InGa3AlN5 in Imm2 by PET-OMat-S (machine-learned potential) (remark: without LO-TO splitting) -> highest optical phonon frequency at Γ 713 cm^-1
calcium peroxide in C2/c, (001) biaxial strain, ε = -4.5% by r2SCAN (remark: without LO-TO splitting) -> highest optical phonon frequency at Γ 924 cm^-1
MgHgSi2P4 in I-4 by PBEsol (remark: without LO-TO splitting) -> highest optical phonon frequency at Γ 477 cm^-1
KAcSeTe in R3m by r2SCAN (remark: without LO-TO splitting) -> highest optical phonon frequency at Γ 138 cm^-1